{"formula": "bcc W(110)/W(110) interface with 3.5 × 10¹⁴ H atoms/cm² between the two sides", "case": "listed from the bottom up, close-packed rows parallel", "xc": "DFT-PBEsol", "remark": "the same calculation in r2SCAN missed its lab check; an idealized interface", "work of separation at the weakest cut [J m⁻²]": 6.21}